Compound	Symmetry	Case	Theory	Relative coherence contribution to the lattice thermal conductivity at 300 K (BTE, r2SCAN, one element's mass changed) [%]	Four-phonon scattering fraction for heat-carrying modes at 300 K from the Boltzmann transport equation with r2SCAN and an altered atomic mass for one element [%]	Phonon mean free path at 50% cumulative lattice thermal conductivity at 300 K (BTE, r2SCAN, one element's mass changed) [nm]	Lattice thermal conductivity along the a axis at 300 K from the Boltzmann transport equation in r2SCAN with the atomic mass of one element changed [W/(m K)]	r2SCAN lattice thermal conductivity κ_lat in the b direction at 300 K from the Boltzmann transport equation with one element's mass altered [W/(m K)]	r²SCAN Boltzmann transport lattice thermal conductivity κ_lat along c at 300 K with an artificial mass for one element [W/(m K)]
ZnIn2GeAs4	I-42m	temperature: 300, grain: 20, mass of: Zn, mass: 30.0	Boltzmann equation in r2SCAN+rVV10, with Zn's mass set to 30	0.71	12.1	184.8	14.52	14.52	13.82
Hg2ZnTe3	Imm2	temperature: 300, mass of: Hg, mass: 65.4	Boltzmann equation in r2SCAN+rVV10, with Hg's mass set to 65.4	8.44	39.9	22.5	1.51	1.31	1.46
tetragonal Ga2SiSe	I-42d, no. 122	temperature: 300, mass of: Ga, mass: 27.0	Boltzmann equation in r2SCAN, with Ga's mass set to 27	0.94	7.3	101.2	14.66	14.66	13.42
trigonal Ca6N3I2Cl	P-3m1, no. 164	temperature: 300, grain: 20, mass of: Cl, mass: 79.9	Boltzmann equation in r2SCAN, with Cl's mass set to 79.9	4.68	7.7	12.1	4.78	4.78	2.14
tetragonal SnHg2Se4	I-4, no. 82	temperature: 300, grain: 20, mass of: Hg, mass: 89.0	Boltzmann equation in r2SCAN+rVV10, with Hg's mass set to 89	6.70	22.1	31.7	1.63	1.63	1.10
magnesium metagermanate ilmenite	-	temperature: 300, mass of: Mg, mass: 65.4	Boltzmann equation in r2SCAN, with Mg's mass set to 65.4	2.12	3.6	68.5	15.99	15.99	13.88
tetragonal GaCu2BS4	I-4, no. 82	temperature: 300, mass of: B, mass: 3.0	Boltzmann equation in r2SCAN, with B's mass set to 3	2.00	10.0	117.3	6.81	6.81	7.28
cubic erbium stannate	Fd-3m, no. 227	temperature: 300, mass of: Er, mass: 75.0	Boltzmann equation in r2SCAN, with Er's mass set to 75	14.00	12.0	57.0	4.42	4.42	4.42
orthorhombic NaGe2N3	Cmc2_1, no. 36	temperature: 300, mass of: Na, mass: 92.0	Boltzmann equation in r2SCAN, with Na's mass set to 92	1.31	7.6	308.7	15.39	17.02	18.37
trigonal Mg4Bi2O9	P-3c1, no. 165	temperature: 300, grain: 20, mass of: Bi, mass: 121.8	Boltzmann equation in r2SCAN, with Bi's mass set to 121.8	4.81	3.0	77.8	8.51	8.51	9.57
monoclinic ScCd2SbO6	P2_1/c, no. 14	temperature: 300, mass of: Cd, mass: 40.1	Boltzmann equation in r2SCAN, with Cd's mass set to 40.1	12.99	14.2	36.9	5.05	4.26	5.24
Zn2Sn2SbP3	C2	temperature: 300, mass of: Sb, mass: 31.0	Boltzmann equation in r2SCAN+rVV10, with Sb's mass set to 31	0.29	16.7	368.1	28.88	26.05	28.95